Calculations on Ni2 Rh1 in #71 with DFT-r2SCAN yield a closest Ni–Rh contact distance of 2.54 Å.
With DFT-r2SCAN, we obtain for Co1 Cu4 Pt5 in #123 a closest Co–Pt contact distance of 2.63 Å and a closest Pt–Cu contact distance of 2.63 Å.
With r2SCAN+U, we obtain for Co1 O24 P6 Sn2 V3 in #1 a closest P–O contact distance of 1.50 Å, a closest V–O contact distance of 1.78 Å, a closest Co–O contact distance of 2.00 Å and a closest Sn–O contact distance of 2.18 Å.
Calculations on Ce1 Ge3 Pd5 in #62 with DFT-r2SCAN yield a closest Pd–Ge contact distance of 2.44 Å and a closest Ce–Ge contact distance of 3.15 Å.
With DFT-r2SCAN, we obtain for Cu4 Ni1 Sn1 in #59 a shortest Cu–Cu bond length of 2.45 Å, a closest Ni–Cu contact distance of 2.57 Å and a closest Ni–Sn contact distance of 2.59 Å.
Calculations on Ba1 S1 Se2 in #113 with r2SCAN+rVV10 yield a closest Se–S contact distance of 2.24 Å and a closest Ba–Se contact distance of 3.32 Å.
Calculations on K4 La3 Pu1 Te8 in #166 with r2SCAN+rVV10 yield a closest Pu–Te contact distance of 3.18 Å, a closest La–Te contact distance of 3.23 Å and a closest K–Te contact distance of 3.50 Å.
Calculations on Ba1 In2 Mg4 in #136 with DFT-r2SCAN yield a closest Mg–In contact distance of 2.99 Å and a closest Ba–In contact distance of 3.59 Å.
Calculations on Cs5 Pb8 Tl1 in #166 with DFT-r2SCAN yield a shortest Pb–Pb bond length of 3.04 Å, a closest Tl–Pb contact distance of 3.21 Å and a closest Cs–Pb contact distance of 3.85 Å.
Calculations on Al1 Na1 P2 Rb2 in #72 with r2SCAN+rVV10 yield a closest Al–P contact distance of 2.44 Å, a closest Na–P contact distance of 2.87 Å and a closest Rb–P contact distance of 3.39 Å.
With DFT-r2SCAN, we obtain for Rh2PdIn3 in P-3m1 a closest Rh–In contact distance of 2.76 Å and a closest Pd–In contact distance of 2.79 Å.
With DFT-r2SCAN, we obtain for Au1 S3 Sr1 Y1 in #63 a closest Au–S contact distance of 2.46 Å, a closest Y–S contact distance of 2.79 Å and a closest Sr–S contact distance of 2.97 Å.
With DFT-r2SCAN, we obtain for Cr1 Eu3 O6 in #36 a closest Cr–O contact distance of 1.77 Å and a closest Eu–O contact distance of 2.23 Å.
With DFT-r2SCAN, we obtain for Cd1 Li2 O12 P4 in #62 a closest P–O contact distance of 1.47 Å, a closest Li–O contact distance of 2.00 Å and a closest Cd–O contact distance of 2.19 Å.
With r2SCAN+rVV10, we obtain for Ac1 Ce1 Rb2 S4 in #10 a closest Ce–S contact distance of 2.89 Å, a closest Ac–S contact distance of 2.98 Å and a closest Rb–S contact distance of 3.34 Å.
Calculations on Cs2Cu3ZrF12 in R-3m with r2SCAN+U yield a closest Cu–F contact distance of 1.90 Å, a closest Zr–F contact distance of 2.02 Å and a closest Cs–F contact distance of 3.12 Å.